According to PBEsol+DMFT, a neutral Ti vacancy (site 2 of 2) in WTi2IrO8 (Cmm2) (24-atom cell) has a largest lasting magnetic moment of any d shell in the paramagnetic regime of 0.019 μB and a max. instantaneous d moment of 1.182 μB.
At the PBEsol+DMFT level, the (110) surface of NbMnCoGa (F-43m) (6.2 Å film) shows a largest lasting magnetic moment of any d shell in the paramagnetic regime of 3.002 μB and a max. instantaneous d moment of 3.288 μB.
At the PBEsol+DMFT level, the NbCrP(10-10) surface (P-62m, #189) (22.1 Å thick layer) shows a largest lasting magnetic moment of any d shell in the paramagnetic regime of 0.955 μB, a max. instantaneous d moment of 2.262 μB and a quasiparticle mass enhancement of 1.403.
According to PBEsol+DMFT, Ca2Fe2P2CN (Imma, #74) has a largest lasting magnetic moment of any d shell in the paramagnetic regime of 0.623 μB, a max. instantaneous d moment of 1.803 μB and a quasiparticle mass enhancement of 1.859.
At the PBEsol+DMFT level, Heusler TiCo2Al (Fm-3m) shows a largest lasting magnetic moment of any d shell in the paramagnetic regime of 0.360 μB and a max. instantaneous d moment of 1.582 μB.
According to PBEsol+DMFT, a Ta dopant on a W site (TaW) (site 2 of 3) in W3MoCrN5 (P3m1, #156) (site fraction 1/12) has a largest lasting magnetic moment of any d shell in the paramagnetic regime of 1.824 μB and a max. instantaneous d moment of 2.607 μB.
At the PBEsol+DMFT level, Mn3Co2Pt3Ni4 (P4mm) shows a largest lasting magnetic moment of any d shell in the paramagnetic regime of 3.778 μB and a max. instantaneous d moment of 3.910 μB.
According to PBEsol+DMFT, Zr2VSi2 (P4/mbm, #127) has a largest lasting magnetic moment of any d shell in the paramagnetic regime of 0.525 μB, a max. instantaneous d moment of 1.983 μB and a quasiparticle mass enhancement of 1.303.